Computed values

r2SCAN+rVV10 gives the reaction Ru(EtCp)2 → C14H17Ru* + H* (by C-H scission, with the H going to the surface's N; Ru(EtCp)2 = bis(ethylcyclopentadienyl)ruthenium) on bare cubic TaN(100), distorted (1.54 nm² cell) (remark: a structure isn't fully relaxed; the ideal slab's distortion is peculiar to this cell) an interatomic distance across the newly formed H–N bond in the relaxed product of 1.03 Å.

r2SCAN+rVV10 predicts that the reaction RuCpEt(CO)2 → C9H9O2Ru* + H* (by C-H scission, with the H going to the surface's N; RuCpEt(CO)2 = dicarbonyl(cyclopentadienyl)(ethyl)ruthenium) on pristine (100) surface of TiN (simulation cell cross-section 1.16 nm²) has an interatomic distance across the newly formed H–N bond in the relaxed product of 1.03 Å.